DFT results

compound & symmetry & functional & result \\
\hline
CaHg4F10 & I4/m, no. 87 & r2SCAN & average Bader volume per Ca atom 11.4 Å^3; average Bader volume per Hg atom 17.2 Å^3; average Bader volume per F atom 13.1 Å^3 \\
Rh4AgZn5 & P4/mmm, no. 123 & r2SCAN & average Bader volume per Rh atom 16.3 Å^3; average Bader volume per Ag atom 17.2 Å^3; average Bader volume per Zn atom 10.9 Å^3 \\